{"formula": "La5Cu2Bi", "sg": "I4/mcm", "case": "lead substituting for bismuth (Pb_Bi), sublattice concentration 1/4", "xc": "r2SCAN", "density of states N(E) averaged over approximately E_F ± 0.4 eV [states/eV per atom]": 1.118}
{"formula": "Fe2NiAs", "sg": "I-4", "xc": "PBEsol", "a [Å]": 9.098, "c-axis length [Å]": 4.523, "crystallographic density D_x [g cm⁻³]": 8.704, "average nearest-neighbor distance [Å]": 2.313, "smallest interatomic separation [Å]": 2.280}